Simulation summary

α-Al2O3 (space group R-3c), Re on Al's site, charge +1, spin 3/2, about C3 symmetry, nucleus: Al with 6 O at 1.82 to 2.01 Å, 2.87 Å from the atom with the most spin, mean of 3 alike; r²SCAN on HSE06 geometries; quadrupole coupling eQVzz/h of ²⁷Al: -2.59 MHz; net spin on the atom (in its Voronoi cell): 0.004 electrons
Dy2O3 (space group Ia-3), Ni on Dy's site, on the 8a site with 6 O neighbours at a mean 2.28 Å; HSE (remark: this method missed its lab check on levels); emission width at 300 K (electron capture at charge 0): 0.77 eV
substitutional B on the Nb site in amorphous NbN, mean across local environments, one per site; r²SCAN (remark: a learned potential made the glass); Bader charge of B: 1.67 e; Bader volume of B: 4.2 Å³; magnetic moment of B: 0 μB; distance from B to its nearest atom: 1.47 Å
O vacancy decorated with 2 F atoms in the interfacial region of HfO2 on Ge(001), 0.4 Å into the amorphous HfO2 from interface 1, the upper (001) face of germanium against HfO2; r²SCAN (remark: one site in one model; includes a wider rearrangement of the stack; not checked against measurements); binding energy (positive if bound) relative to 2 free F atoms (charge 0 before and after): 10.45 eV; binding energy (positive if bound) relative to 2 free F atoms (charge -1 before and after): 10.57 eV; binding energy (positive if bound) relative to 2 free F atoms (charge -2 before and after): 10.42 eV; binding energy (positive if bound) relative to 2 free F atoms (Fermi level at the VBM of Ge): 10.45 eV; binding energy (positive if bound) relative to 2 free F atoms (Fermi level at mid-gap of Ge): 10.45 eV; binding energy (positive if bound) relative to 2 free F atoms (Fermi level at the CBM of Ge): 10.45 eV
amorphous In-Ga mixed oxide with a molar In-to-Ga ratio of 2:1, In atom (bonded to 6 O; 2.71 Å from the defect) at interstitial H (charge -1; as a hydroxyl; nearest metals Ga at 2.4 Å, In at 2.5 Å, In at 2.7 Å, In at 2.9 Å and In at 3.0 Å); LAK on r²SCAN geometries (remark: such values missed their lab check, which had only other elements; a learned potential made the glass; the structure isn't a minimum in HSE06; it may ionize in a larger cell; metals trap two of the electrons, and in HSE06 such forms are almost never as stable as charge +1); quadrupole coupling C_Q of ¹¹⁵In: 341 MHz
NiSi2, (375) surface, fluorite structure, unreconstructed, terrace ending in a whole Si-Ni-Si layer, vicinal to (111), third lowest-energy edge termination in PBEsol at midway chemical potentials, whose least coordinated atom is Ni with 4 neighbours, with 1 fewer Si atom per period than the crystal and its terraces would have; r²SCAN+rVV10 on rescaled PBEsol geometries (remark: not checked against measurements); surface energy (chemical potentials midway between the pure elements' limits): 1.61 J/m2
Ge(001) with an overlayer of Al2O3, O atom (bonded to 1 Ge at 1.84 Å and 2 Al at 1.85 to 1.92 Å; 1.8 Å from the defect's centre; 1.5 Å into the amorphous Al2O3 from the interface) at a Ge dangling bond (backed by three Ge) (charge +1; 0.3 Å into the Ge from the interface) in a stack; r²SCAN ΔSCF on HSE06 geometries (remark: atoms' shifts narrowly missed their lab check; one small model of the interface; includes a wider rearrangement of the stack); core-level O 1s binding-energy shift (relative to the mean line inside the amorphous Al2O3 without the defect): 0.06 eV
HfSiO4 (space group I41/amd), Y on Hf's site next to interstitial H, in its lowest form at each charge; r²SCAN (remark: the pair may not be bound; not checked against measurements); relaxation volume (charge -2, Fermi level at the valence band top): 12.3 Å³; relaxation volume (charge -2, Fermi level at the conduction band bottom): 4.4 Å³; slope of the formation energy with tensile biaxial strain in the (001) plane (charge -2, Fermi level at the valence band top): -167 meV/%; slope of the formation energy with tensile strain under uniaxial stress along [100] (charge -2, Fermi level at the valence band top, minimum over orientations): -107 meV/%; slope of the formation energy with tensile strain under uniaxial stress along [100] (charge -2, Fermi level at the valence band top, maximum over orientations): -52 meV/%
clean AlAs(110), neutral N atom on As's site, 1.36 nm² cell; RPBE//r²SCAN+rVV10 (remark: r2SCAN+rVV10 missed its lab check); segregation energy from the sixth atomic layer to the top atomic layer (negative if favourable): -0.36 eV; segregation energy from the sixth atomic layer to the second atomic layer (negative if favourable): -0.37 eV; segregation energy from the sixth atomic layer to the third atomic layer (negative if favourable): 0.11 eV; segregation energy from the sixth atomic layer to the fourth atomic layer (negative if favourable): -0.05 eV
copper substituting for Si at the Σ9 (221)[1-10] symmetric tilt grain boundary in fluorite CoSi2, 0.79 at/nm² of solute; RPBE (remark: not checked against measurements); segregation energy from the same sort of site in bulk CoSi2 (negative if bound) (most stable site): -0.53 eV
C-type O3Y2, fluorine-vacancy pair (F_O–Vac_O), charge 0, spin 1/2, about C1 symmetry, nucleus: O with 4 Y at 2.21 to 2.29 Å, 4.4 Å from the atom with the most spin; HSE; isotropic ¹⁷O hyperfine coupling a: -9.91 MHz; axial ¹⁷O hyperfine coupling b (A∥ = a + 2b): -2.75 MHz; net spin on the atom (in its Voronoi cell): 0.052 electrons; net s spin on the atom (in its PAW sphere): 0.001 electrons; net p spin on the atom (in its PAW sphere): 0.011 electrons
the reaction Mo(acac)3* + O* → Mo(CH3C(O)CC(CH3)O)(acac)2* + OH* on Mo(110) precovered with 6.8 O per nm², 1.75 nm² cell, acac: acetylacetonate; harmonic transition-state theory on r²SCAN+rVV10//rev-vdW-DF2 (remark: the same calculation in rev-vdW-DF2 missed its lab check on clean surfaces' barriers; close to its periodic image, so may depend on the cell's size; may be too fast, as any rise to the separated fragments isn't counted); log10 of the forward rate constant in s⁻¹ (200 °C, per site at unit coverages): -8.7; log10 of the forward rate constant in s⁻¹ (300 °C, per site at unit coverages): -4.7; log10 of the forward rate constant in s⁻¹ (400 °C, per site at unit coverages): -1.8
antipolar orthorhombic HfO2 (space group Pbca) doped with Y on 6.25% of cation sites and compensating vacancies on 1.56% of O sites, dopants filling successive adjacent cation planes stacked along the polar-phase c axis, fully relaxed Hf30Y2O63 supercell; r²SCAN+rVV10 (remark: not checked against measurements); energy relative to the polar Pca21 phase: -18.5 meV per formula unit
silicon on the hafnium site near the interface of o-Hf0.5Zr0.5O2(100) on a-SiO2, 6.3 Å on the Hf0.5Zr0.5O2 (orthorhombic) side of interface 1, site bonded to 7 oxygen atoms; HISS (remark: one site in one model; the same calculation in HSE06 missed its lab check); transition level above valence band of orthorhombic Hf0.5Zr0.5O2 (0/-2): 5.80 eV
CH3CHNCH3 adsorbate on a Ni/Si-terminated NiSi(010) slab (bulk axes b < a < c); rev-vdW-DF2; shortest bond from adsorbate C to surface Si: 1.95 Å; shortest bond from adsorbate N to surface Si: 1.80 Å; shortest bond from adsorbate N to surface Ni: 2.21 Å; C-C bond length within the adsorbate: 1.53 Å; C-N bond length within the adsorbate: 1.48 Å
parallel bilayer of H-WTe2 on SnS2 sliding from AbC AbA to AbC BcB stacking, stacking listed bottom to top, anions in uppercase, layers strained to a common in-plane lattice constant; rev-vdW-DF2 (remark: not checked against measurements; rough, as the gap is nearly or fully closed); change in the electrostatic potential step (vacuum above minus below): 50.2 mV; switchable 2D polarization (half the magnitude of the change in the vertical dipole per area): 0.222 pC/m
melt-quenched amorphous InGaZnO4 (quench rate 3 K/ps), In atom (bonded to 6 O; 3.70 Å from the defect) at an O vacancy with one H 4.4 Å away (charge +1; as H on metal; the missing O was bonded to 2 Ga and 1 Zn; the metals nearest to the vacant site are Ga at 1.8 Å, Ga at 2.0 Å, Zn at 2.7 Å, Zn at 2.9 Å and Zn at 3.2 Å); HSE06 on r²SCAN geometries (remark: such values missed their lab check, which had only other elements; a learned potential made the glass); quadrupole coupling C_Q of ¹¹⁵In: 199 MHz
CH/Al-terminated Al3Ti(110) with an N precoverage of 10.7 nm⁻², simulation cell of 1.4 nm² in the surface plane; optB88-vdW//rev-vdW-DF2 (remark: the same calculation in rev-vdW-DF2 missed its lab check on clean surfaces; the surface itself rearranges; the layer rearranges into a higher form than its reference, and a lower one may exist); formation energy (against CH4(g) and H2(g)): 0.94 eV; change in adsorption energy from the clean surface (positive if weaker): -0.23 eV
amorphous Ga-Zn oxide (Ga:Zn = 1:5), O atom (bonded to 4 Zn; 3.40 Å from the defect) at an O vacancy holding one H (charge -1; as H on metal; the missing O was bonded to 4 Zn; nearest metals Zn at 1.6 Å, Zn at 1.7 Å, Zn at 1.7 Å, Zn at 2.2 Å and Zn at 3.5 Å); LAK on r²SCAN geometries (remark: such values missed their lab check; a learned potential made the glass; metals trap two of the electrons, and in HSE06 such forms are almost never as stable as charge +1); quadrupole coupling C_Q of ¹⁷O: 4.44 MHz
the aqueous equilibrium [Zn(C6H5N3)(H2O)5]²⁺ + C6H5N3 ⇌ [Zn(C6H5N3)2(H2O)4]²⁺ + H2O, ligand, in any protonation state: benzotriazole; ωB97M-V/SMD//B3LYP-D4 with no outer waters (remark: this method missed its lab check; the method's mean absolute error on like measurements is 9.3 log units); log10 of the binding constant at 25 °C: 1.2; standard Gibbs energy of reaction at 25 °C: -7.1 kJ/mol
SiHCl3 on MnP-type RhSi(011) (axes b < a < c), Si termination, precovered with 10.1 F per nm², simulation cell of 1.58 nm² in the surface plane; optB88-vdW//rev-vdW-DF2 (remark: the same calculation in rev-vdW-DF2 missed its lab check on clean surfaces; the surface itself rearranges; the layer rearranges into a lower form than its reference; may include a further rebuilding of the surface); adsorption energy (negative if bound): -0.63 eV
Si-Si bond-breaking attack of OH⁻(aq) on the Si(SiH3)F2-SiH3 cluster model of silicon, 1 M etchant, 4 more waters treated explicitly, associative channel, distinct from the lowest-lying path found; r²SCAN-D4/SMD//B3LYP-D4 (remark: this method missed its lab check); Gibbs energy barrier at 25 °C (largest rise from the reactants or any minimum reached first): 41.1 kJ/mol
Si2Ti (space group Cmcm, #63), interstitial boron (B_i), lowest-energy site, B coordinated by 3 Si and 2 Ti, B from B2H6 with H2 as by-product; RPBE on rescaled r²SCAN geometries (remark: not checked against measurements); solution energy (without zero-point energy): 2.31 eV; solution energy (with zero-point energy from r2SCAN): 2.01 eV
amorphous In-Ga-Zn-O (In:Ga:Zn = 2:3:1), Ga atom (with a share of the trapped electrons; neighbours O at 1.87, 1.88 and 1.95 Å; nearest metal In at 2.68 Å; 1.64 Å from the defect) at an O vacancy (charge 0; the missing O was bonded to 1 In and 2 Ga; nearest metals Ga at 1.6 Å, In at 1.7 Å, Ga at 2.2 Å, Zn at 2.9 Å and In at 3.1 Å); r²SCAN (remark: such values missed their lab check; a learned potential made the glass); quadrupole coupling C_Q of ⁷¹Ga: 17.3 MHz; field-gradient asymmetry η: 0.72
gaseous AsMe2(OSiMe3), name: dimethyl(trimethylsiloxy)arsine; ωB97M-V//ωB97X-D3(BJ) (remark: not checked against measurements); vertical ionization energy: 8.64 eV; adiabatic ionization energy: 7.96 eV
S diffusion along the coincidence interface of Ir(111) with two sheets of graphene, near-coincidence match of 13:16 surface cells, in-plane rotation 13.9°, misfit accommodated by straining graphene -0.5% and -0.5%; rev-vdW-DF2 (remark: the same calculation in r2SCAN missed its lab check; an idealized interface); energy of the substitutional S above the most stable state of S there: 1.11 eV; energy of the S interstitial or interstitialcy above the most stable state of S there: 0.00 eV
amorphous In-Ga-Zn-O (In:Ga:Zn = 1:4:1), O atom (neighbours Ga at 1.84 Å (which has 4 O), Zn at 1.88 Å (4 O), Ga at 1.93 Å (5 O)), melt-quench model no. 4, without defects, 1 eV smearing, energy calibration from the experimental ZnO peak position; r²SCAN with a full core hole (remark: such values missed their lab check; a learned potential made the glass); onset of the O K-edge absorption (where the cross-section reaches 0.25 Mb): 532.72 eV; centroid of the O K-edge absorption (over 528 to 548 eV): 538.89 eV; peak energy of the O K-edge absorption (1st of 3 peaks): 534.1 eV; peak energy of the O K-edge absorption (2nd of 3 peaks): 537.6 eV; peak energy of the O K-edge absorption (3rd of 3 peaks): 546.3 eV
HfB2 (space group P6/mmm), Al migration by the vacancy mechanism, on Hf's site, paired with a vacancy of Hf; optB86b-vdW on r²SCAN geometries (remark: the same calculation in r2SCAN missed its lab check; may not be converged with the cell's size; an upper bound; a lower path may be missing); activation energy of diffusion at a fixed vacancy concentration: 5.33 eV
wurtzite Ga0.67Sc0.33N(0001) film sandwiched between Ti-terminated TiC(111) electrodes under short-circuit conditions, 8 cation layers thick, ordered alloy with zigzag minority-cation chains, rock-salt TiC strained to match the film, single domain; r²SCAN+rVV10 (remark: the same calculation in HSE06 missed its lab check; the electrode is strained by up to 6.3%; an interface reacted; rough, as the potential in the film isn't linear); electron barrier (interface that the polarization points away from): 1.21 eV; electron barrier (interface that the polarization points toward): 0.67 eV; hole barrier (interface that the polarization points away from): 2.23 eV; hole barrier (interface that the polarization points toward): 2.77 eV
the gas-phase dissociative electron attachment e⁻ + Sb(OH)(OiPr)2 → Sb(OiPr)2 + OH⁻; PBE0-D3(BJ)//ωB97X-D3(BJ) (remark: not checked against measurements); thermochemical threshold energy at 0 K: 2.13 eV
Ni solute at the Σ13(510)[001] symmetric tilt grain boundary of fcc Cu, substitutional at Cu site, 3.07 solute atoms/nm²; PBEsol + Landauer transport (remark: the same calculation in r2SCAN missed its lab check on pure metals' clean boundaries; the solute hardly binds there; the solute's site lies off the boundary plane; may not be converged); specific resistance added to the clean boundary's: 0.057 fΩ m²; specific resistance: 0.169 fΩ m²; mean electron reflection probability: 16.0 %; Landauer conductance per area: 0.9511 ×10¹⁵ S/m²
bare (010) β-Ga2O3, surface Ga atom (bonded to 3 O, and to F of the adsorbate; 0.1 Å below the adsorbate-free surface's top heavy atom; one of 3 alike) beside intact adsorbed MoF6, coverage 0.73 × 10¹⁴ cm⁻²; r²SCAN+rVV10 (remark: the surface is metastable, as it has a lower form; partly dissociated, with a bond stretched by over 18%; at best metastable, as a reacted form is lower; a bond of the surface opens); shortest bond length Ga-O: 1.75 Å; longest bond length Ga-O: 1.90 Å; bond length Ga-F (to the adsorbate): 1.86 Å